formula; symmetry; case; functional; remark; result; expt.
MnTe; F-43m; -; r2SCANh; -; magnetic moment 0.00 μ_B/atom; -
marshite (CuI); -; -; r2SCAN meta-GGA; -; "ρ 5.79 g/cm^3; E_coh per atom 2.77 eV/atom"; density 5.63 g/cm³ (marshite), cohesive energy 2.66 eV per atom (heats of formation)
LiSiBO4; I-4; compare: elements; RPBE; -; Eg (RPBE) 6.46 eV; -
Mn3Al2Ge; Pmmm; -; r2SCAN meta-GGA; -; enthalpy of formation -0.25 eV/atom; -
ScSbTe3; Pnma; -; r2SCAN+D4; -; calculated min. direct gap 0.91 eV; -
O3-NaScO2; -; -; r2SCAN meta-GGA; -; relative total energy ΔE of the chalcopyrite structure 201 meV atom⁻¹; -
Al2CO; R-3m; -; AFQMC on the volume (with the RPA's size correction); -; "AFQMC bulk modulus 199 GPa; AFQMC atomic volume 10.00 A^3/atom; AFQMC volume correction 1.0 %"; -
Th2Cu2Pb; Cmmm; -; r2SCAN meta-GGA; -; magnetic moment 0.00 μ_B/atom; -
fcc Cu; -; NSP calculation; r2SCAN meta-GGA; -; enthalpy of formation 0.00 eV/atom; -
K3SiTe3; C2/m; -; HSE06 hybrid DFT; -; calculated band gap Eg 2.60 eV; -
MnPd4Al3; R-3m; -; r2SCAN+DMFT at 600 K with a fixed double counting, paramagnetic; -; "band gap of the paramagnetic state from DMFT 0.0 eV; max. local √⟨m_z²⟩ (DMFT) 3.98 μ_B; DMFT long-time local moment along one axis in the paramagnetic state, maximum over sites 3.89 μ_B"; -
MgSb2(PO4)2(OH)2; P1; (001) surface; r2SCAN meta-GGA; perhaps lowered by a distortion; E_surf 0.74 J/m^2; -
Ca3N2; P-3m1; -; HSE06 hybrid DFT; -; calculated min. direct gap 2.95 eV; Ca3N2 (α, anti-bixbyite, Ia-3): band gap 1.55 eV
Sc3In2Te6; C2/m; -; r2SCAN meta-GGA; -; magnetic moment 0.00 μ_B/atom; -
HfSiS; P4/nmm; -; r2SCAN meta-GGA; -; magnetic moment 0.00 μ_B/atom; -
AgCuZnGeTe4; I-4; (100) surface; r2SCAN+rVV10; -; E_surf 0.66 J/m^2; -